DFT results

Calculations on wurtzite AlN with 6.25% Zn and 2.08% W on the cation sublattice (stress-free, one quasi-random Al44Zn3WN48 cell, uniform polarization reversal through the layered hexagonal structure) with LDA (remark: the same calculation in r2SCAN+rVV10 missed its lab check; real films switch at far lower fields) yield an intrinsic coercive field from the maximum slope of the switching path, forward of 24.3 MV/cm and an intrinsic switching field from the maximum slope of the energy path, backward of 25.2 MV/cm.

Calculations on polar orthorhombic (Pca21) HfO2 with Ce on 12.5% of the cation sites, with the dopants filling adjacent cation planes in turn, normal to the polar phase's b axis (stress-free, Hf28Ce4O64 cell, uniform polarization reversal with the polar and spacer layers swapping roles) with r2SCAN+rVV10 (remark: this method missed its lab check; another path to the same state is lower; real films switch at far lower fields) yield an intrinsic coercive field from the maximum slope of the switching path, forward of 14.0 MV/cm and an intrinsic switching field from the maximum slope of the energy path, backward of 14.0 MV/cm.

With PBEsol, we obtain for ZrO2:La (Pca2₁, La on 6.25% of cation sites, 1.56% of O sites vacant for charge balance), dopants filling adjacent (010) cation planes in turn (stress-free, Zr30La2O63 cell, uniform polarization reversal with oxygen crossing the cation planes, through Pbcm) (remark: the same calculation in r2SCAN+rVV10 missed its lab check; real films switch at far lower fields) an intrinsic coercive field from the maximum slope of the switching path, forward of 15.7 MV/cm and an intrinsic switching field from the maximum slope of the energy path, backward of 15.7 MV/cm.

Calculations on the polar Pca2₁ phase of ZrO2 with 6.25 cat.% Gd and F on 3.12% of anion sites (stress-free, one quasi-random Zr30Gd2O62F2 cell, uniform polarization reversal with oxygen crossing the cation planes, through Pbcm) with r2SCAN (remark: the same calculation in r2SCAN+rVV10 missed its lab check; real films switch at far lower fields) yield an intrinsic coercive field from the maximum slope of the switching path, forward of 15.0 MV/cm and an intrinsic switching field from the maximum slope of the energy path, backward of 14.5 MV/cm.

Calculations on Hf0.5Zr0.5O2 (polar orthorhombic Pca2₁) doped with Mg on 3.12% of the cation sublattice and charge-balanced by vacancies on 1.56% of O sites ((111) film at +2% biaxial strain, one quasi-random Zr16Hf15MgO63 cell, uniform polarization reversal with the polar and spacer layers swapping roles) with r2SCAN+rVV10 (remark: this method missed its lab check; another path to the same state is lower; real films switch at far lower fields) yield an intrinsic coercive field from the maximum slope of the switching path, forward of 13.3 MV/cm and an intrinsic switching field from the maximum slope of the energy path, backward of 11.7 MV/cm.

With r2SCAN, we obtain for the polar Pca2₁ phase of HfO2 with 12.5 cat.% Nb and N on 6.25% of anion sites (stress-free, one quasi-random Hf28Nb4O60N4 cell, uniform polarization reversal with oxygen crossing the cation planes, through Pbcm) (remark: the same calculation in r2SCAN+rVV10 missed its lab check; real films switch at far lower fields) an intrinsic coercive field from the maximum slope of the switching path, forward of 17.7 MV/cm and an intrinsic switching field from the maximum slope of the energy path, backward of 16.8 MV/cm.

Calculations on polar orthorhombic (Pca21) HfO2 with Ba on 3.12% of the cation sites and compensating vacancies on 1.56% of the O sites ((001) film at -1% biaxial strain, one quasi-random Hf31BaO63 cell, uniform polarization reversal with the polar and spacer layers swapping roles) with LDA (remark: the same calculation in r2SCAN+rVV10 missed its lab check; real films switch at far lower fields) yield an intrinsic coercive field from the maximum slope of the switching path, forward of 15.8 MV/cm and an intrinsic switching field from the maximum slope of the energy path, backward of 13.8 MV/cm.

With PBEsol, we obtain for lutetium-doped wurtzite Al0.83Sc0.17N (4.17% of cation sites) (stress-free, one quasi-random Al38Sc8Lu2N48 cell, uniform polarization reversal through the layered hexagonal structure) (remark: the same calculation in r2SCAN+rVV10 missed its lab check; real films switch at far lower fields) an intrinsic coercive field from the maximum slope of the switching path, forward of 16.6 MV/cm and an intrinsic switching field from the maximum slope of the energy path, backward of 16.7 MV/cm.

Calculations on polar orthorhombic (Pca21) ZrO2 with Al on 6.25% of the cation sites and Ta on 6.25% of the cation sites (stress-free, one quasi-random Zr28Al2Ta2O64 cell, uniform polarization reversal with oxygen crossing the cation planes, through Pbcm) with r2SCAN (remark: the same calculation in r2SCAN+rVV10 missed its lab check; real films switch at far lower fields) yield an intrinsic coercive field from the maximum slope of the switching path, forward of 14.8 MV/cm and an intrinsic switching field from the maximum slope of the energy path, backward of 16.1 MV/cm.

Calculations on polar orthorhombic (Pca21) ZrO2 with La on 3.12% of the cation sites and Nb on 3.12% of the cation sites (stress-free, one quasi-random Zr30LaNbO64 cell, uniform polarization reversal through the tetragonal structure) with r2SCAN (remark: the same calculation in r2SCAN+rVV10 missed its lab check; real films switch at far lower fields) yield an intrinsic coercive field from the maximum slope of the switching path, forward of 8.9 MV/cm and an intrinsic switching field from the maximum slope of the energy path, backward of 8.8 MV/cm.

With PBEsol, we obtain for polar orthorhombic (Pca2_1) HfO2, Si on 3.12% of cation sites, uncompensated O vacancies on 3.12% of O sites (stress-free, one quasi-random Hf31SiO62 cell, uniform polarization reversal with oxygen crossing the cation planes, through Pbcm) (remark: the same calculation in r2SCAN+rVV10 missed its lab check; real films switch at far lower fields) an intrinsic coercive field from the maximum slope of the switching path, forward of 18.1 MV/cm and an intrinsic switching field from the maximum slope of the energy path, backward of 17.6 MV/cm.

Calculations on Pca2₁ ZrO2 with Y on 6.25% and Nb on 6.25% of the cation sites ((001) film at 0% biaxial strain, one quasi-random Zr28Y2Nb2O64 cell, uniform polarization reversal through the tetragonal structure) with r2SCAN+rVV10 (remark: this method missed its lab check; real films switch at far lower fields) yield an intrinsic coercive field from the maximum slope of the switching path, forward of 8.8 MV/cm and an intrinsic switching field from the maximum slope of the energy path, backward of 8.6 MV/cm.